Ir3Ta (Pmmn) by r2SCAN meta-GGA => transverse sound velocity vt of the polycrystalline aggregate 3.012 km s⁻¹, θD from elastic constants 404.9 K
antimony trioxide (Sb2O3) (P21/m), P = 6 GPa by r2SCAN+D3(BJ) => longest Sb–neighbour distance in the first coordination sphere 2.014 Å, volume change -14.48 %